formula  space group  case  method  remark  A_iso(⁵⁷Fe) [MHz]  axial component T of the ⁵⁷Fe hyperfine tensor (A∥ = a_iso + 2T) [MHz]
MgO  Fm-3m  Fe on Mg's site, charge +1, spin 5/2, about Oh symmetry, nucleus: Fe with 6 O at 2.05 Å, part of the defect and with the most spin  HSE06  transition-metal guests' couplings missed their lab check; the orbital term is left out, and may be large  -21.0  0.00
hexagonal La2O3  P-3m1, no. 164  Fe substituting for La, charge +1, spin 3, about Cs symmetry, nucleus: Fe with 4 O at 1.90 to 1.92 Å, part of the defect and with the most spin  PBEsol on HSE06 geometries  transition-metal guests' couplings missed their lab check; not a gapped ground state in this method; the orbital term is left out, and may be large  -9.61  0.05
wurtzite GaN  P63mc  Fe on Ga's site next to In on Ga's site, charge +1, spin 2, about Cs symmetry, nucleus: Fe with 4 N at 1.89 to 1.94 Å, part of the defect and with the most spin  r²SCAN on HSE06 geometries  transition-metal guests' couplings missed their lab check; the orbital term is left out, and may be large  -10.5  1.17
monoclinic Ga2O3  -  Fe substituting for Ga paired with Zn substituting for Ga, charge +2, spin 3, on the Ga site with 4 O at a mean 1.84 Å and the Ga site with 6 O at a mean 2.00 Å, about C1 symmetry, nucleus: Fe with 6 O at 1.78 to 2.16 Å, part of the defect and with the most spin  DD-PBE0 on HSE06 geometries  transition-metal guests' couplings missed their lab check; the ground state is unsure; the orbital term is left out, and may be large  -11.2  2.33